First-principles data

With DD-PBE0 on HSE06 geometries, we obtain for interstitial O next to interstitial O in 4H-SiC [P63mc] (4H polytype, charge +1, spin 1/2, about Cs symmetry) (remark: this charge is never the stable one) a net spin on all the C atoms of 0.84 electrons, a net spin on all the O atoms of 0.07 electrons and a net spin on all the Si atoms of 0.09 electrons.